DFT results

AgMn(SeO₄)₂ (space group C2/m) was studied in r2SCAN meta-GGA, where its electron DOS effective mass equals 4.8 m_e, its CB effective density of states at room temperature equals 2.6e+20 cm⁻³, its CB1–CB2 separation within the CBM spin channel equals 1.22 eV, its hole effective mass m_p* equals 2.6 m_e, its valence-band density-of-states effective mass equals 8.0 m_e and its valence-band effective DOS at room temperature equals 5.7e+20 cm⁻³. Within r2SCAN meta-GGA, K₂Tc₃Se₆ (space group C2/c) is found to have an electron DOS effective mass of 24 m_e, a CB effective density of states at room temperature of 2.9e+21 cm⁻³, an energy of the next conduction band above the lowest one of 0.00 eV, a hole effective mass m_p* of 1.9 m_e, a valence-band density-of-states effective mass of 3.4 m_e and a valence-band effective DOS at room temperature of 1.6e+20 cm⁻³.